| formula | system | theory | remark | result |
|---|---|---|---|---|
| AlN(10-10) (clean surface) | C atom (in C2H5S; bonded to 3 H and C) of reacted EtSH (split into C2H5S (on Al) and H (on N)), coverage 1.08 per nm² | r2SCAN ΔSCF on r2SCAN+rVV10 geometries | not checked against measurements; other products may be lower | C 1s BE shift referenced to C with 3 H and one C as bonded neighbours in ethanethiol vapour -1.29 eV; initial-state part of the C 1s shift (relative to C bonded to 3 H and C in gaseous EtSH) -0.06 eV; final-state (screening) part of the C 1s shift (relative to C bonded to 3 H and C in gaseous EtSH) -1.23 eV |
| clean C54-TiSi$_2$(001) slab | C atom (in C2H6In; bonded to 3 H and In) of reacted InMe3 (split into C2H6In (on Si and Ti) and CH3 (on Si)), coverage 0.64 per nm² | RPBE ΔSCF on r2SCAN+rVV10 geometries | not checked against measurements; the thin slab distorts; the surface is metastable, as it has a lower form; other products may be lower | chemical shift ΔE$_b$ of the C 1s core level, vacuum-referenced by adding the adsorbate-free surface's work function, relative to C bound to 3 H and In in an isolated In(CH3)3 molecule -1.53 eV |
| Si-terminated bare CoSi$_2$(111) surface (outermost trilayer Si-Co-Si) | C atom (bonded to 2 F and C, and to Si of the surface; one of 2 alike) of intact adsorbed hexafluorobutadiene, coverage 0.91 per nm² | PBEsol ΔSCF on r2SCAN+rVV10 geometries | not checked against measurements; at best metastable, as a reacted form is lower | binding-energy shift ΔE$_B$ of the C 1s level from that of C bound to 2 F and one C in gaseous C$_4$F$_6$ after addition of the adsorbate-free surface's work function φ -2.76 eV |
| adsorbate-free Ir(111) | C atom (in C2H5; bonded to 2 H and C, and to Ir of the surface; one of 2 alike) of the adsorbed product of the step ZnEt* → Zn* + Et* (earlier: ZnEt2 dissociates at its bond to Et), coverage 0.98 per nm² | PBEsol ΔSCF on r2SCAN+rVV10 geometries | not checked against measurements; the product may have lower forms | C 1s binding energy plus adsorbate-free surface work function, minus the 1s binding energy of C bonded to 3 H and C in gaseous diethylzinc -1.67 eV |